Simulation summary

Task: estimate the mBJ result for GaPSZn (space group R3m, no. 160).
Answer: calculated mBJ band gap 2.85 eV